Computed values

bare Ru(0001) versus methylated amorphous SiO2 (a model of SiOCH), with 2.8 Si-CH3 and 1.4 OH per nm², initial uptake of RuO4 after the inhibitor (dimethylamino)trimethylsilane (100 Pa; a full layer wherever it stays), precursor at 10 Pa
functional: transition-state theory on rev-vdW-DF2//r2SCAN+rVV10 (no better than guessing on published processes)
remark: this method missed its lab check on sticking probabilities; first steps on ideal surfaces, not a film's selectivity; one patch of a glass that a learned potential made; the slab may have a lower form; this approach missed its lab check on selectivity; uptake on Ru(0001) may be too high; uptake on SiOCH is rough
log10 uptake rate on Ru(0001) minus log10 uptake rate on SiOCH at 150 °C: 13.4